According to MACE-MPA-0 (machine-learned potential), Sr2CuTl2O6 in #64 has a formation energy of -1.6 eV/atom.
At the MACE-MPA-0 (machine-learned potential) level, RbHgSe in #63 shows a formation energy of -0.5 eV/atom.
At the PBE level, HfNb3WC5 in #160 shows a formation energy of -0.6 eV/atom.
According to PET-OMAD-S (machine-learned potential), ordered Sc0.875Ga0.125N in #65 has a formation energy of -1.8 eV/atom.
According to PET-OMat-S (machine-learned potential), ordered Si0.5Ge0.5 in #8 has a formation energy of 0.0 eV/atom.
According to PBEsol, LuYAl2O6 in #123 has a formation energy of -3.3 eV/atom.
At the PBEsol level, HfMo2CN2 in #164 shows a formation energy of -0.7 eV/atom.
At the PW91 level, PtNiAgCu5 in Pmm2 (remark: doubtful: it includes the strain energy of another functional's geometry) shows a formation energy of 0.0 eV/atom.